{"compound": "CuZn2GaTe4", "space_group": "I-42m", "method": "r2SCAN with spin-orbit coupling", "overall uniaxial spin fraction at the valence band maximum in r²SCAN [%]": 50, "r2SCAN spin splitting at the conduction band minimum [meV]": 0.000, "coefficient of the k-linear term in the conduction-band-edge spin splitting calculated with r2SCAN [eV Å]": 0.01, "Rashba character of the spin texture around the conduction band minimum in r²SCAN [%]": 0.00, "valence-band-edge valley splitting calculated with r²SCAN [meV]": 0.000}